DFT results

We ran B2GP-PLYP-D3(BJ)//ωB97X-D3(BJ) on the electron-attachment-induced fragmentation of vapor-phase TaCl4(OH) into TaCl3(OH)⁻ and neutral Cl (remark: not checked against measurements) and found that its 0 K thermochemical threshold energy is 2.39 eV.